{"compound": "amorphous InGaZnO4", "system": "H atom (of a hydroxyl; nearest O at 0.975 and 2.10 Å; its O has In at 2.15 Å (which has 6 O), Zn at 2.25 Å (5 O), In at 2.31 Å (6 O)) at interstitial H (charge -1; as a hydroxyl; nearest metals Ga at 2.7 Å, In at 2.8 Å, In at 2.8 Å, Zn at 2.9 Å and In at 2.9 Å)", "method": "LAK on r2SCAN geometries", "remark": "such values missed their lab check, which had only other elements; a learned potential made the glass; it may ionize in a larger cell; metals trap two of the electrons, and in HSE06 such forms are almost never as stable as charge +1", "quadrupole coupling C_Q of ²H [MHz]": 0.265, "field-gradient asymmetry η": 0.03}